1. ordered Sn0.5Si0.5SSe [Pm], neutral S vacancy (V_S) (next to 1 Si and 2 Sn), 24-atom cell, from the pure elements: PBE+D3 formation enthalpy 1.42 eV
2. AlSb [Cmc2_1], neutral Al vacancy (V_Al), under -1% of biaxial strain in the (10-10) plane, 32-atom cell, Sb-rich: PBE formation enthalpy 2.16 eV
3. ordered Ge0.1Si0.9 [Cm], neutral native Si interstitial (Si_i), 30-atom cell, Ge-rich: AM05 (remark: doubtful: it includes the strain energy of another functional's geometry) formation enthalpy 3.06 eV
4. ordered Hf1.5Ti0.5CN [P4mm], neutral C vacancy (V_C) (next to 5 Hf and 1 Ti), 32-atom cell, from the pure elements: PET-OMAD-S (machine-learned potential) formation enthalpy 1.87 eV